DFT results

Interstitial Au in α-quartz SiO2 (space group P3221) (charge 0, spin 1/2, about C1 symmetry, nucleus: O with 2 Si at 1.62 to 1.63 Å, 3.07 Å from the atom with the most spin) was studied in r2SCAN on HSE06 geometries (remark: this charge is never the stable one), where its ¹⁷O quadrupole coupling constant equals -5.23 MHz and its Voronoi atomic spin population ρ equals 0.017 electrons.

Within r2SCAN on HSE06 geometries, Au on Hf's site in monoclinic HfO2 (space group P21/c) (charge 0, spin 1/2, about C1 symmetry, nucleus: O with 1 Au at 1.98 Å and 2 Hf at 2.09 to 2.13 Å, 2.77 Å from the atom with the most spin) (remark: this charge is never the stable one) is found to have a ¹⁷O quadrupole coupling constant of -7.25 MHz and a Voronoi atomic spin population ρ of 0.019 electrons.